{"formula": "TiIr2", "sg": "Cmmm", "case": "(0 1 0)-oriented surface, 5.9 Å thick film", "xc": "optB88-vdW", "theoretical band gap [eV]": 0.0}
{"formula": "Ti5CuAl4", "sg": "P4/mmm", "case": "(1 0 1)-oriented surface, 11.1 Å thick film", "xc": "PBEsol", "theoretical band gap [eV]": 0.0}
{"formula": "NiPtCu12", "sg": "P-1", "xc": "HSE06", "theoretical band gap [eV]": 0.0}
{"formula": "Mg8La", "case": "(110) thin film, slab thickness ca. 14 Å, Miller indices {100} in the underlying cubic lattice, In substitution at the outermost Mg positions", "xc": "HSE03+SOC", "theoretical band gap [eV]": 0.0}
{"formula": "Ta2Nb4CN5", "sg": "C2/m", "case": "(1 0 0)-oriented surface, 11.3 Å thick film", "xc": "r2SCAN+SOC", "theoretical band gap [eV]": 0.0}
{"formula": "CuGeNO", "sg": "Pmc21", "case": "(0 1 0)-oriented surface, 20.2 Å thick film", "xc": "r2SCAN", "theoretical band gap [eV]": 0.9}
{"formula": "Ta5Sb4", "sg": "I4/m", "case": "(001) surface, 5.3 Å film", "xc": "HISS", "theoretical band gap [eV]": 0.0}
{"formula": "PbZnTe2", "sg": "P3m1", "xc": "TASK", "theoretical band gap [eV]": 1.1}